Computed values

- ScCu [Pnma], (102) surface: DFT-r2SCAN vacuum work function 3.48 eV
- C2N2NbZr3(01-18) surface [#166]: DFT-r2SCAN vacuum work function 3.03 eV
- Mg2AgGa3 [Cmcm], (110) surface: DFT-r2SCAN vacuum work function 3.81 eV
- LaBi [Fm-3m], (100) surface: DFT-r2SCAN vacuum work function 3.77 eV
- WCo3 [P-6m2], (11-22) surface: DFT-r2SCAN vacuum work function 4.06 eV
- Ta5W3(102) surface [#123]: DFT-r2SCAN vacuum work function 4.11 eV
- GeNi2Sc6(010) surface [#71], spin polarization neglected: DFT-r2SCAN vacuum work function 2.83 eV
- ThNi2P2 [P4/nmm], (101) surface, no spin: DFT-r2SCAN vacuum work function 2.88 eV